{"formula": "intermetallic AuAl", "sg": "P2_1/m", "case": "uniaxially strained by +1% along [001]", "xc": "DFT (r2SCAN)", "maximum first-shell bond length around gold [Å]": 3.316}
{"formula": "intermetallic La2Ni2Au", "sg": "Cmmm", "case": "under biaxial strain of -1.6% in the (001) plane", "xc": "DFT (r2SCAN)", "maximum first-shell bond length around gold [Å]": 2.716, "strain perpendicular to the (001) plane [%]": 1.767}
{"formula": "Au2GeSe3", "sg": "Cmc2_1", "xc": "r2SCAN+D3(BJ)", "maximum first-shell bond length around gold [Å]": 2.442}
{"formula": "intermetallic AuCu5", "sg": "Pmmn", "xc": "DFT (r2SCAN)", "maximum first-shell bond length around gold [Å]": 2.648}
{"formula": "platinum gold oxide PtAuO2", "sg": "P2/m", "case": "uniaxially strained by -3% along [001]", "xc": "DFT (r2SCAN)", "maximum first-shell bond length around gold [Å]": 3.306, "mean transverse strain ε_trans [%]": 1.495}
{"formula": "intermetallic Y4CdAuZn2", "sg": "Pmm2", "case": "under biaxial strain of +2.25% in the (100) plane", "xc": "DFT (r2SCAN)", "maximum first-shell bond length around gold [Å]": 3.154, "strain perpendicular to the (100) plane [%]": -2.298}
{"formula": "intermetallic AuIn2", "sg": "Pnma", "case": "under biaxial strain of -1% in the (001) plane", "xc": "DFT (r2SCAN)", "maximum first-shell bond length around gold [Å]": 3.145, "strain perpendicular to the (001) plane [%]": 0.838}
{"formula": "AuAg2Pt3Mg6Ba3", "sg": "Fmm2", "case": "under biaxial strain of -1.5% in the (010) plane", "xc": "DFT (r2SCAN)", "maximum first-shell bond length around gold [Å]": 2.837, "strain perpendicular to the (010) plane [%]": 1.487}